YMg4Pd (Pmma) | DFT-r2SCAN | volumetric mass density 3.61 g/cm³ | E_hull (compound itself excluded from the hull) 19 meV per atom | cohesion energy 2.86 eV atom⁻¹ | density of states at the Fermi level 0.52 per eV per atom